Simulation summary

Compound; System; Method; Remark; 0 K thermochemical threshold energy [eV]
gas-phase dissociative electron attachment e⁻ + SnH3(SiMe3) → SnH3⁻ + SiMe3; -; PBE0-D3(BJ)//ωB97X-D3(BJ); not checked against measurements; 1.05
the gas-phase ion-pair formation e⁻ + GaCl(PH3) → Ga(PH3)⁺ + Cl⁻ + e⁻; -; B2GP-PLYP-D3(BJ)//ωB97X-D3(BJ); not checked against measurements; 6.45
O-loss channel forming VH3⁻ in DEA to gaseous V(O)H3; -; CCSD(T)//ωB97X-D3(BJ); "not checked against measurements; some of this molecule's thresholds have a large triples correction"; 5.16
reaction OsO2Cl2(g) + e⁻ → OsOCl2⁺(g) + O(g) + 2e⁻; -; PBE0-D3(BJ)//ωB97X-D3(BJ); not checked against measurements; 13.73
F⁻ + AsCl⁺ ion-pair channel of gas-phase AsFCl under electron impact; -; r2SCAN-D4//ωB97X-D3(BJ); not checked against measurements; 10.16
gas-phase dissociative ionization e⁻ + MoCp(NH2)2 → MoCp(NH2) + NH2⁺ + 2 e⁻; -; B2GP-PLYP-D3(BJ)//ωB97X-D3(BJ); "not checked against measurements; a ground state's spin is unsure"; 14.18
the gas-phase ion-pair formation e⁻ + CH2SiH3 → SiH3CH⁺ (rearranged) + H⁻ + e⁻; parent molecule: silylmethyl radical; PBE0-D3(BJ)//ωB97X-D3(BJ); not checked against measurements; 10.42
gas-phase dissociative electron attachment e⁻ + MoOCl(NMe2) → MoCl(NMe2)⁻ + O; -; ωB97M-V//ωB97X-D3(BJ); "not checked against measurements; a ground state's spin is unsure"; 5.37
the gas-phase dissociative electron attachment e⁻ + NiHF → NiF + H⁻; -; B2GP-PLYP-D3(BJ)//ωB97X-D3(BJ); not checked against measurements; 1.84
the gas-phase dissociative electron attachment e⁻ + SiBr(OMe)3 → SiBr(OMe)2 + OCH3⁻; -; PBE0-D3(BJ)//ωB97X-D3(BJ); not checked against measurements; 3.49
gas-phase dissociative electron attachment e⁻ + MoMeF5 → MoMeF4 + F⁻; -; CCSD(T)//ωB97X-D3(BJ); "not checked against measurements; some of this molecule's thresholds have a large triples correction"; -0.14
gas-phase dissociative ionization e⁻ + Co(CO)2(NO)(NCMe) → Co(CO)(NO)(NCMe)⁺ + CO + 2 e⁻; NCMe: acetonitrile; PBE0-D3(BJ)//ωB97X-D3(BJ); not checked against measurements; 7.65